orthorhombic SrLaCuSe2S [Cmcm] was studied in r2SCAN+rVV10, where its electron density-of-states effective mass equals 0.72 m_0, its 300 K effective density of conduction-band states NC equals 1.5e+19 cm^-3, its energy of the next conduction band above the lowest one equals 0.41 eV, its hole effective mass mp* equals 1.5 m_0, its mh* (DOS) equals 2.5 m_0 and its NV (300 K) equals 9.9e+19 cm^-3. C6H16F2N2O6SU [P-1] was studied in r2SCAN+rVV10, where its energy offset between the first and second valence bands equals 0.00 eV. Ba3InSb3 [Cmce] was studied in r2SCAN+rVV10, where its average volume per atom equals 40.1 Å³ per atom. Li2PbPuS4 [P2/m] was studied in r2SCAN shifted to the HSE06 gap, where its long-wavelength refractive index equals 2.87, its high-frequency dielectric constant equals 8.26, its n(589 nm) equals 2.78, its birefringence Δn at long wavelengths equals 0.431, its birefringence Δn at 589 nm equals 0.319 and its photon energy hν at the 1 per micron onset of direct absorption equals 0.86 eV. Within r2SCAN+rVV10, rhombohedral Y8AsP3Te4 [R-3m] is found to have a ρλ product along the least favorable axis of 45.6 ×10⁻¹⁶ Ω m². trigonal Rb3Zn2VF9 [P-3m1] was studied in r2SCAN+U, where its average Bader volume of Rb equals 21.7 Å³, its average Bader volume of Zn equals 8.5 Å³, its average Bader volume of V equals 10.2 Å³ and its average Bader volume of F equals 13.3 Å³. tetragonal FeCo3 [I4/mmm] was studied in r2SCAN, where its net magnetic moment μ equals 2.04 μ_B/atom. Within r2SCAN+U, trigonal Ba3YFe2O9 [P-3m1] is found to have a Ba-5d N(EF) per eV per Ba atom of 0.004, an Y-4d N(EF) per eV per Y atom of 0.048, a Fe-3d N(EF) per eV per Fe atom of 0.19 and an O-2p N(EF) per eV per O atom of 0.21. SrCa2Pt7B2 [R-3m] was studied in r2SCAN, where its width of the photon-energy range with hyperbolic dispersion equals 0.00 eV and its ⟨ε2^inter⟩ (800–2500 nm) equals 45. rhombohedral MgHfP2 [R-3m] was studied in r2SCAN, where its minimum Hf–P interatomic distance equals 2.63 angstrom and its minimum Mg–P interatomic distance equals 2.68 angstrom. triclinic RbOs2O8 [P-1] was studied in r2SCAN+rVV10, where its enthalpy of formation equals -1.23 eV/atom. Ag6Br5Cl [P3m1] was studied in HSE06, where its calculated smallest direct gap equals 2.39 eV and its calculated energy gap including spin-orbit interaction equals 2.32 eV.